When triclinic CaAlGa₃O₇ (space group No. 1) (+2% uniaxial strain along [010]) is calculated with HSE06, the unit-cell parameter a is 5.566 Å, the b lattice parameter is 8.101 Å, the lattice parameter c is 7.896 Å, the ρ_calc is 4.020 g/cm3, the mean NN distance is 1.838 Å and the smallest first-neighbour distance of oxygen is 1.730 Å.